According to r²SCAN's bands fitted to HSE06's (with spin-orbit coupling), Sn₄AlInNa₂ [Cc, no. 9] (temperature: 900, bands: hse06, carriers: electrons, doping: 19) has a HSE06+SOC band gap of the bands used of 0.62 eV.

According to r²SCAN's bands fitted to HSE06's (with spin-orbit coupling), Cd₃MgSb₄ [Pc, no. 7] (temperature: 600, bands: hse06, carriers: holes, doping: 19) has a HSE06+SOC band gap of the bands used of 0.60 eV.

According to r²SCAN's bands fitted to HSE06's (with spin-orbit coupling), Sn₂Mg₇Sb₂ [R3̄m, no. 166] (temperature: 300, bands: hse06, carriers: electrons, doping: 19) has a HSE06+SOC band gap of the bands used of 0.12 eV.

At the r²SCAN's bands fitted to HSE06's (with spin-orbit coupling) level, Cu₂BaSiTe₄ [P3₁21, no. 152] (temperature: 600, bands: hse06, carriers: electrons, doping: 19) shows a HSE06+SOC band gap of the bands used of 1.33 eV.

At the r²SCAN's bands fitted to HSE06's (with spin-orbit coupling) level, CdMgSb₂ [P2₁2₁2₁, no. 19] (temperature: 900, bands: hse06, carriers: holes, doping: 19) shows a HSE06+SOC band gap of the bands used of 0.78 eV.

At the r²SCAN's bands fitted to HSE06's (with spin-orbit coupling) level, In₂Ag₂Te₃Se [C2, no. 5] (temperature: 900, bands: hse06, carriers: holes, doping: 19) shows a HSE06+SOC band gap of the bands used of 0.76 eV.

At the r²SCAN's bands fitted to HSE06's (with spin-orbit coupling) level, IrThSb [F4̄3m, no. 216] (temperature: 900, bands: hse06, carriers: holes, doping: 19) shows a HSE06+SOC band gap of the bands used of 0.92 eV.

According to r²SCAN's bands fitted to HSE06's (with spin-orbit coupling), Sn₅Ag₃P₆ [I4̄3m, no. 217] (temperature: 600, bands: hse06, carriers: holes, doping: 19) has a HSE06+SOC band gap of the bands used of 0.96 eV.

At the r²SCAN's bands fitted to HSE06's (with spin-orbit coupling) level, AuAlGeSe4 [I-4] (temperature: 600, bands: hse06, carriers: holes, doping: 19) shows a HSE06+SOC band gap of the bands used of 1.74 eV.

According to r²SCAN's bands fitted to HSE06's (with spin-orbit coupling), AuZnCuSiTe₄ [I4̄, no. 82] (temperature: 300, bands: hse06, carriers: electrons, doping: 19) has a HSE06+SOC band gap of the bands used of 1.10 eV.

At the r²SCAN's bands fitted to HSE06's (with spin-orbit coupling) level, Cd₂AsP [P2₁/c, no. 14] (temperature: 900, bands: hse06, carriers: electrons, doping: 19) shows a HSE06+SOC band gap of the bands used of 0.89 eV.

At the r²SCAN's bands fitted to HSE06's (with spin-orbit coupling) level, PdBr₂ [Pnma, no. 62] shows a HSE06+SOC band gap of the bands used of 2.01 eV.